Calculated properties

| Crystal | Space group | Theory | Remark | Result |
|---|---|---|---|---|
| HgScAu | #63 | SG4 | - | average volume per atom 19 Å3/atom |
| ZnIr2Ge | #225 | AM05 | doubtful: it includes the strain energy of another functional's geometry | ΔE_f -0.2 eV per atom |